Calculated properties

interstitial Ga near the interface of amorphous SiO2 on amorphous InGaZnO4 (model 2) (2.3 Å into the amorphous SiO2 from interface 2, bonded to 5 O at charge +3, bonded to 1 O at charge +1) was studied in HISS (remark: one site in one model; not converged with the cell's size; an unsure charge correction; its depth differs with its charge; the same calculation in HSE06 missed its lab check), where its transition level above valence band of amorphous InGaZnO4 (+3/+1) equals 3.38 eV.